DFT results

calcium amidoborane (CaB₂N₂H₁₀) (C2, No. 5) was studied in r²SCAN+rVV10, where its theoretical band gap of a free layer equals 4.46 eV.

chromium silicon telluride (CrSiTe₃) (R3̄, No. 148) was studied in r²SCAN+rVV10, where its theoretical band gap of a free layer equals 0.80 eV.

Rb₄OI (Cmcm, No. 63) was studied in r²SCAN+rVV10, where its theoretical band gap of a free layer equals 0.00 eV.